{"compound": "SnGe2Te3", "space_group": "P-3m1, trigonal", "method": "r2SCAN+rVV10", "NN Ge–Te separation [angstrom]": 2.99, "NN Sn–Te separation [angstrom]": 3.12}
{"compound": "Nb6VMo", "space_group": "I4/mmm, tetragonal", "method": "r2SCAN", "ε2^inter(0.5 eV)": 117, "ε2^inter(0.75 eV)": 70, "ε2^inter(1 eV)": 34, "ε2^inter(1.25 eV)": 25, "ε2^inter(1.5 eV)": 21, "ε2^inter(2 eV)": 22}
{"compound": "Ta5Fe", "space_group": "P4/mmm, tetragonal", "method": "r2SCAN", "V/N [Å³/atom]": 17}
{"compound": "FrIF6", "space_group": "R-3, rhombohedral", "method": "r2SCAN", "principal component of the electric field gradient at the fluorine site [×10²¹ V/m²]": 13.2, "EFG asymmetry (F)": 0.06}